Computed values

formula  space group  system  measured  functional  remark  result
rhombohedral Al4C3  -  -  -  HSE06  -  BTE-calculated κ_latt in the direction of easiest heat flow at 300 K (DFT-HSE06) 29.58 W/m-K
LiAlTiO4  No. 95  temperature: 300  -  HSE06  -  BTE-calculated κ_latt in the direction of easiest heat flow at 300 K (DFT-HSE06) 7.00 W/m-K; average isotopically pure lattice thermal conductivity at 300 K (BTE, HSE06) 6.68 W/m-K; four-phonon scattering fraction for heat-carrying phonons at 300 K (BTE, HSE06) 6.9 %; κ-weighted median phonon MFP (HSE06, BTE, 300 K) 64.3 nm; a-axis lattice thermal conductivity at 300 K (BTE, HSE06) 6.47 W/m-K; lattice thermal conductivity along the b axis at 300 K from the Boltzmann transport equation with HSE06 6.47 W/m-K
AgHg2GaS4  No. 121  temperature: 300  -  HSE06  -  BTE-calculated κ_latt in the direction of easiest heat flow at 300 K (DFT-HSE06) 0.81 W/m-K; average isotopically pure lattice thermal conductivity at 300 K (BTE, HSE06) 0.78 W/m-K; four-phonon scattering fraction for heat-carrying phonons at 300 K (BTE, HSE06) 37.2 %; κ-weighted median phonon MFP (HSE06, BTE, 300 K) 32.6 nm; a-axis lattice thermal conductivity at 300 K (BTE, HSE06) 0.81 W/m-K; lattice thermal conductivity along the b axis at 300 K from the Boltzmann transport equation with HSE06 0.81 W/m-K
Ca4OF6  No. 137  temperature: 300  -  HSE06  -  BTE-calculated κ_latt in the direction of easiest heat flow at 300 K (DFT-HSE06) 4.65 W/m-K; average isotopically pure lattice thermal conductivity at 300 K (BTE, HSE06) 4.60 W/m-K; four-phonon scattering fraction for heat-carrying phonons at 300 K (BTE, HSE06) 9.9 %; κ-weighted median phonon MFP (HSE06, BTE, 300 K) 16.6 nm; a-axis lattice thermal conductivity at 300 K (BTE, HSE06) 4.65 W/m-K; lattice thermal conductivity along the b axis at 300 K from the Boltzmann transport equation with HSE06 4.65 W/m-K
ZnSnNb2O8  C2/c  temperature: 300, grain: 20  -  HSE06  -  BTE-calculated κ_latt in the direction of easiest heat flow at 300 K (DFT-HSE06) 6.16 W/m-K; average isotopically pure lattice thermal conductivity at 300 K (BTE, HSE06) 4.51 W/m-K; four-phonon scattering fraction for heat-carrying phonons at 300 K (BTE, HSE06) 11.1 %; κ-weighted median phonon MFP (HSE06, BTE, 300 K) 21.6 nm; a-axis lattice thermal conductivity at 300 K (BTE, HSE06) 4.24 W/m-K; lattice thermal conductivity along the b axis at 300 K from the Boltzmann transport equation with HSE06 3.09 W/m-K
Cu2MgSiSeS3  No. 8  temperature: 300  -  HSE06  -  BTE-calculated κ_latt in the direction of easiest heat flow at 300 K (DFT-HSE06) 5.21 W/m-K; average isotopically pure lattice thermal conductivity at 300 K (BTE, HSE06) 4.97 W/m-K; four-phonon scattering fraction for heat-carrying phonons at 300 K (BTE, HSE06) 12.9 %; κ-weighted median phonon MFP (HSE06, BTE, 300 K) 130.6 nm; a-axis lattice thermal conductivity at 300 K (BTE, HSE06) 5.10 W/m-K; lattice thermal conductivity along the b axis at 300 K from the Boltzmann transport equation with HSE06 5.21 W/m-K
Mg3CdO4  Pmn21  -  -  HSE06  -  BTE-calculated κ_latt in the direction of easiest heat flow at 300 K (DFT-HSE06) 25.71 W/m-K; ΔκL/κL from natural to isotopically pure composition (HSE06, 300 K) 4.0 %
Y2Te3  No. 70  -  -  HSE06  -  BTE-calculated κ_latt in the direction of easiest heat flow at 300 K (DFT-HSE06) 2.64 W/m-K; ΔκL/κL from natural to isotopically pure composition (HSE06, 300 K) 0.9 %
rhombohedral Bi2Te3  -  temperature: 300  thermal conductivity 2 W/(m K) (single crystal, 2.3e+19 carriers per cm³, in the basal plane, 300 K, n-type)  HSE06+D3  -  BTE-calculated κ_latt in the direction of easiest heat flow at 300 K (DFT-HSE06) 2.55 W/m-K; average isotopically pure lattice thermal conductivity at 300 K (BTE, HSE06) 2.21 W/m-K; four-phonon scattering fraction for heat-carrying phonons at 300 K (BTE, HSE06) 9.2 %; κ-weighted median phonon MFP (HSE06, BTE, 300 K) 20.9 nm; a-axis lattice thermal conductivity at 300 K (BTE, HSE06) 2.55 W/m-K; lattice thermal conductivity along the b axis at 300 K from the Boltzmann transport equation with HSE06 2.55 W/m-K
ordered In0.5GaAl0.5O3  No. 15  -  -  HSE06  -  BTE-calculated κ_latt in the direction of easiest heat flow at 300 K (DFT-HSE06) 15.82 W/m-K
Nd2O2(O2)  No. 12  -  -  HSE06  -  BTE-calculated κ_latt in the direction of easiest heat flow at 300 K (DFT-HSE06) 11.13 W/m-K
Sc4C3  No. 220  -  -  HSE06  -  BTE-calculated κ_latt in the direction of easiest heat flow at 300 K (DFT-HSE06) 11.75 W/m-K; fraction of bulk lattice thermal conductivity retained at a grain size of 50 nm at 300 K (HSE06) 66.8 %
CuIn2PSe2  No. 119  -  -  HSE06  -  BTE-calculated κ_latt in the direction of easiest heat flow at 300 K (DFT-HSE06) 8.82 W/m-K
ordered ZnSn0.5Ge0.5P2  No. 82  -  -  HSE06  -  BTE-calculated κ_latt in the direction of easiest heat flow at 300 K (DFT-HSE06) 33.11 W/m-K
Lu2WO6  P212121  temperature: 300  -  HSE06  -  BTE-calculated κ_latt in the direction of easiest heat flow at 300 K (DFT-HSE06) 2.92 W/m-K; average isotopically pure lattice thermal conductivity at 300 K (BTE, HSE06) 2.82 W/m-K; four-phonon scattering fraction for heat-carrying phonons at 300 K (BTE, HSE06) 4.5 %; κ-weighted median phonon MFP (HSE06, BTE, 300 K) 42.4 nm; a-axis lattice thermal conductivity at 300 K (BTE, HSE06) 2.92 W/m-K; lattice thermal conductivity along the b axis at 300 K from the Boltzmann transport equation with HSE06 2.64 W/m-K
InAl3P4  P-43m  temperature: 300, grain: 2  -  HSE06  -  BTE-calculated κ_latt in the direction of easiest heat flow at 300 K (DFT-HSE06) 36.27 W/m-K; average isotopically pure lattice thermal conductivity at 300 K (BTE, HSE06) 36.39 W/m-K; four-phonon scattering fraction for heat-carrying phonons at 300 K (BTE, HSE06) 6.4 %; κ-weighted median phonon MFP (HSE06, BTE, 300 K) 206.4 nm; a-axis lattice thermal conductivity at 300 K (BTE, HSE06) 36.27 W/m-K; lattice thermal conductivity along the b axis at 300 K from the Boltzmann transport equation with HSE06 36.27 W/m-K
In6IrO12  No. 148  temperature: 300  -  HSE06  without scattering by spins  BTE-calculated κ_latt in the direction of easiest heat flow at 300 K (DFT-HSE06) 4.37 W/m-K; average isotopically pure lattice thermal conductivity at 300 K (BTE, HSE06) 3.59 W/m-K; a-axis lattice thermal conductivity at 300 K (BTE, HSE06) 3.20 W/m-K; lattice thermal conductivity along the b axis at 300 K from the Boltzmann transport equation with HSE06 3.20 W/m-K; HSE06 κph(300 K) along the crystallographic c axis from the Peierls–Boltzmann equation 4.37 W/m-K
PmS2  No. 14  -  -  HSE06  -  BTE-calculated κ_latt in the direction of easiest heat flow at 300 K (DFT-HSE06) 3.11 W/m-K; ΔκL/κL from natural to isotopically pure composition (HSE06, 300 K) 0.38 %
Mg2AsN3  No. 36  -  -  HSE06  -  BTE-calculated κ_latt in the direction of easiest heat flow at 300 K (DFT-HSE06) 50.95 W/m-K
BaBi2O6  No. 162  -  -  HSE06  -  BTE-calculated κ_latt in the direction of easiest heat flow at 300 K (DFT-HSE06) 5.56 W/m-K
Cs3Nd(PO4)2  No. 11  temperature: 300  -  HSE06  -  BTE-calculated κ_latt in the direction of easiest heat flow at 300 K (DFT-HSE06) 0.98 W/m-K; average isotopically pure lattice thermal conductivity at 300 K (BTE, HSE06) 0.70 W/m-K; four-phonon scattering fraction for heat-carrying phonons at 300 K (BTE, HSE06) 15.6 %; κ-weighted median phonon MFP (HSE06, BTE, 300 K) 4.5 nm; a-axis lattice thermal conductivity at 300 K (BTE, HSE06) 0.48 W/m-K; lattice thermal conductivity along the b axis at 300 K from the Boltzmann transport equation with HSE06 0.98 W/m-K
Sr3Sn2O7  No. 36  temperature: 300  -  HSE06  -  BTE-calculated κ_latt in the direction of easiest heat flow at 300 K (DFT-HSE06) 2.96 W/m-K; average isotopically pure lattice thermal conductivity at 300 K (BTE, HSE06) 2.67 W/m-K; four-phonon scattering fraction for heat-carrying phonons at 300 K (BTE, HSE06) 12.0 %; κ-weighted median phonon MFP (HSE06, BTE, 300 K) 30.8 nm; a-axis lattice thermal conductivity at 300 K (BTE, HSE06) 2.31 W/m-K; lattice thermal conductivity along the b axis at 300 K from the Boltzmann transport equation with HSE06 2.74 W/m-K
Sr2Ag2NiO2Se2  No. 139  temperature: 300  -  HSE06  without scattering by spins  BTE-calculated κ_latt in the direction of easiest heat flow at 300 K (DFT-HSE06) 1.58 W/m-K; average isotopically pure lattice thermal conductivity at 300 K (BTE, HSE06) 1.22 W/m-K; a-axis lattice thermal conductivity at 300 K (BTE, HSE06) 1.58 W/m-K; lattice thermal conductivity along the b axis at 300 K from the Boltzmann transport equation with HSE06 1.58 W/m-K; HSE06 κph(300 K) along the crystallographic c axis from the Peierls–Boltzmann equation 0.50 W/m-K
BaTa2O6  No. 162  temperature: 300  -  HSE06  -  BTE-calculated κ_latt in the direction of easiest heat flow at 300 K (DFT-HSE06) 4.21 W/m-K; average isotopically pure lattice thermal conductivity at 300 K (BTE, HSE06) 3.42 W/m-K; four-phonon scattering fraction for heat-carrying phonons at 300 K (BTE, HSE06) 15.8 %; κ-weighted median phonon MFP (HSE06, BTE, 300 K) 13.6 nm; a-axis lattice thermal conductivity at 300 K (BTE, HSE06) 4.21 W/m-K; lattice thermal conductivity along the b axis at 300 K from the Boltzmann transport equation with HSE06 4.21 W/m-K
NbCl4  No. 12  temperature: 300  -  HSE06+D3  -  BTE-calculated κ_latt in the direction of easiest heat flow at 300 K (DFT-HSE06) 7.13 W/m-K; average isotopically pure lattice thermal conductivity at 300 K (BTE, HSE06) 3.00 W/m-K; four-phonon scattering fraction for heat-carrying phonons at 300 K (BTE, HSE06) 18.8 %; κ-weighted median phonon MFP (HSE06, BTE, 300 K) 13.4 nm; a-axis lattice thermal conductivity at 300 K (BTE, HSE06) 0.87 W/m-K; lattice thermal conductivity along the b axis at 300 K from the Boltzmann transport equation with HSE06 7.13 W/m-K
GeO2  No. 122  -  -  HSE06  -  BTE-calculated κ_latt in the direction of easiest heat flow at 300 K (DFT-HSE06) 11.19 W/m-K
ordered Mg0.5Cd0.5SiAs2  No. 82  -  -  HSE06  -  BTE-calculated κ_latt in the direction of easiest heat flow at 300 K (DFT-HSE06) 10.89 W/m-K
NiHfBr6  No. 146  temperature: 300  -  HSE06+D3  without scattering by spins  BTE-calculated κ_latt in the direction of easiest heat flow at 300 K (DFT-HSE06) 1.91 W/m-K; average isotopically pure lattice thermal conductivity at 300 K (BTE, HSE06) 1.48 W/m-K; a-axis lattice thermal conductivity at 300 K (BTE, HSE06) 1.91 W/m-K; lattice thermal conductivity along the b axis at 300 K from the Boltzmann transport equation with HSE06 1.91 W/m-K; HSE06 κph(300 K) along the crystallographic c axis from the Peierls–Boltzmann equation 0.60 W/m-K
chalcopyrite CdSnAs2  -  temperature: 300  thermal conductivity 4 W/(m K) (chalcopyrite, 300 K)  HSE06  -  BTE-calculated κ_latt in the direction of easiest heat flow at 300 K (DFT-HSE06) 9.34 W/m-K; average isotopically pure lattice thermal conductivity at 300 K (BTE, HSE06) 9.40 W/m-K; four-phonon scattering fraction for heat-carrying phonons at 300 K (BTE, HSE06) 18.2 %; κ-weighted median phonon MFP (HSE06, BTE, 300 K) 270.1 nm; a-axis lattice thermal conductivity at 300 K (BTE, HSE06) 9.26 W/m-K; lattice thermal conductivity along the b axis at 300 K from the Boltzmann transport equation with HSE06 9.26 W/m-K
SrHfO3  No. 62  -  -  HSE06  -  BTE-calculated κ_latt in the direction of easiest heat flow at 300 K (DFT-HSE06) 4.48 W/m-K
ZnBeSi2N4  No. 7  temperature: 300, grain: 20  -  HSE06  -  BTE-calculated κ_latt in the direction of easiest heat flow at 300 K (DFT-HSE06) 41.53 W/m-K; average isotopically pure lattice thermal conductivity at 300 K (BTE, HSE06) 38.92 W/m-K; four-phonon scattering fraction for heat-carrying phonons at 300 K (BTE, HSE06) 1.7 %; κ-weighted median phonon MFP (HSE06, BTE, 300 K) 262.8 nm; a-axis lattice thermal conductivity at 300 K (BTE, HSE06) 41.18 W/m-K; lattice thermal conductivity along the b axis at 300 K from the Boltzmann transport equation with HSE06 37.08 W/m-K
Bi4MgO9  P2/c  -  -  HSE06  -  BTE-calculated κ_latt in the direction of easiest heat flow at 300 K (DFT-HSE06) 1.42 W/m-K